When Ru/Si-terminated RuSi(110) (CsCl structure) with one Si atom at a depth of 4.2 Å replaced by Ge is calculated with RPBE on rescaled rev-vdW-DF2 geometries (remark: the same calculation in rev-vdW-DF2 missed its lab check on pure metals), the E_sub (Ge replacing Si, solid Ge and Si as references) is 0.98 eV.
When polar o-Hf0.5Zr0.5O2 with 6.25% of the cations replaced by Gd and 1.56% of the O sites left vacant as compensation ((001) thin film, in-plane biaxial strain 0%, one Hf15Zr15Gd2O63 quasirandom supercell, homogeneous ferroelectric switching with the path passing through the tetragonal polymorph) is calculated with DFT (r2SCAN) (remark: the same calculation in r2SCAN+rVV10 missed its lab check; real films switch at far lower fields), the intrinsic coercive field from the maximum slope of the switching path, forward is 10.7 MV/cm and the backward intrinsic coercive field (maximum-slope estimate from the switching path) is 8.2 MV/cm.
When a surface O atom (bonded to Si, and to Hf of the adsorbate; 0.7 Å below the adsorbate-free surface's top heavy atom; one of 2 alike) beside the adsorbed product of the step O-H* + O-Hf(MeCp)2(OMe)* → (O)2Hf(MeCp)2* + MeOH (earlier: Hf(MeCp)2Me(OMe) binds at O-H and loses Me as CH4) on amorphous SiO2 with 4.1 OH per nm² (coverage 0.69 per nm²) is calculated with r2SCAN+rVV10 (remark: one small patch, and a learned potential made the glass; the surface is metastable, as it has a lower form; the product may have lower forms), the bond length d(O-Si) is 1.60 angstrom and the distance from surface O to the bonded Hf atom of the adsorbate is 2.01 angstrom.
When the unimolecular decomposition of HfF(NH2)(g) to Hf(NH2)(g) and F(g) is calculated with PBE0-D3(BJ)//ωB97X-D3(BJ) (remark: not checked against measurements; the spin-orbit correction may lower a closed shell slightly too much), the BDE at 0 K is 6.71 eV.
When the isolated neutral Sn–Hf diatomic system (lowest-energy electronic solution found, vs. two non-interacting atoms) is calculated with scalar-relativistic ωB97M-V (remark: not checked against measurements), the interaction potential at an internuclear distance of 0.4 Å is 7992.1 eV, the interaction potential at an internuclear distance of 0.45 Å is 5499.2 eV, the interaction potential at an internuclear distance of 0.5 Å is 3892.5 eV, the interaction potential at an internuclear distance of 0.6 Å is 2106.7 eV, the interaction potential at an internuclear distance of 0.7 Å is 1205.6 eV and the interaction potential at an internuclear distance of 0.8 Å is 708.5 eV.
When N substituting for S (N_S) in wurtzite CdS (chemical potentials referenced to the elemental phases) is calculated with r2SCAN+rVV10 with HSE06 band edges (remark: not checked against measurements), the formation energy with the Fermi level at midgap is 3.64 eV and the lowest-formation-energy charge state at midgap is -1 e.
We ran PBE0-D3(BJ) on gaseous SiCl3(OSiH3) and found that its interatomic distance between the central silicon atom and the chlorine atom of the ligand is 2.029 angstrom, its interatomic distance between the central silicon atom and the oxygen atom of the ligand is 1.598 angstrom, its intrinsic atomic orbital charge on the central Si is 1.33 e and its Bader partial charge on the Si centre is 3.07 e.
When a Cl atom (in ClF; bonded to F, and to O of the surface) of reacted ClF3 (split into ClF (on O) and 2 × F (on Hf)) on clean m-HfO2(-111) (surface coverage 0.76 nm⁻²) is calculated with r2SCAN+rVV10 (remark: other products may be lower), the bond length d(Cl-F) is 1.67 angstrom, the r(Cl_ads–O_surf) is 1.51 angstrom and the vertical distance above the highest heavy atom of the adsorbate-free surface is 2.0 angstrom.
When Pca21-phase Hf0.5Zr0.5O2 with calcium on 3.12% of its cation sites, 1.56% of its O sites vacant to compensate and a further 3.12% vacant without compensation (at zero stress, single quasirandom Zr16Hf15CaO61 supercell without domain walls, tensor axes: 1 long axis, 3 along P (P = 0 in fluorite)) is calculated with hybrid DFT (HSE06) (remark: not checked against measurements), the piezoelectric stress constant e33 is -0.97 C/m2, the piezoelectric stress constant e31 is -1.35 C/m2, the piezoelectric stress constant e32 is -1.26 C/m2, the piezoelectric stress constant e15 is -0.09 C/m2 and the piezoelectric stress constant e24 is 0.64 C/m2.
When interstitial H at the coincidence interface of Al-terminated θ-CuAl2(001) with O-terminated α-quartz SiO2(0001) (preferred site, area per solute 1.08 nm², surface cell ratio 3:5, relative rotation 15°, residual SiO2 strain 3.5% / -0.4%) is calculated with DFT (r2SCAN) (remark: an idealized interface, with no sites tried inside the SiO2; the partner has distorted), the nearest Al neighbor distance of the H solute is 1.71 angstrom and the V_Voronoi of the H solute is 14.6 Å³.
We ran r2SCAN+rVV10 on bis(cyclopentadienyl)ruthenium adsorbed on a full inhibitor layer of bis(dimethylamino)dimethylsilane (bound by SiMe2(NMe2)2 → SiC6H17N2* + ½ H2; 1.9 per nm²) on Ru(0001) (clean surface) (1.57 nm² surface unit cell) and found that its shortest H···H distance between the molecule and an inhibitor is 2.23 angstrom, its height of the precursor's Ru relative to the undisturbed layer's topmost non-H atom is 1.4 angstrom and its Q_Bader(adsorbate) is 0.00 e.
When gaseous WH2F (name: fluorodihydridotungsten) is calculated with r2SCAN-D4//ωB97X-D3(BJ) (remark: not checked against measurements), the IP_vert is 8.74 eV, the AIE is 8.51 eV, the vertical electron affinity (VEA) is 0.63 eV, the adiabatic EA is 1.01 eV and the negative-ion vertical detachment energy is 1.78 eV.